DFT results

At the PET-OMAD-S (machine-learned potential) level, AlGa3PAs3 (#160) ((11-20) in-plane biaxial strain of +2.4%, no out-of-plane cell relaxation) shows a strain-induced change in total energy of 12.36 meV/atom and a ⟨σ_∥⟩ (tension positive) of 3.564 GPa.

According to DFT-r2SCAN, Ga3AlP4 (R3m) (-1.6% uniaxial strain along [0001]) has a strain-induced change in total energy of 2.967 meV/atom and an applied uniaxial stress (σ > 0 for tension) of -2.766 GPa.